{"formula": "atomic O adsorbed on hydroxylated monoclinic ZrO2(-111), with 2.3 terminal OH, 2.3 bridging OH and 2.3 H2O per nm²", "case": "adsorbate density 0.75 nm^-2", "xc": "r2SCAN+rVV10", "shortest bond from adsorbate O to surface Zr [Å]": 2.14, "shortest bond from adsorbate O to surface O [Å]": 1.47}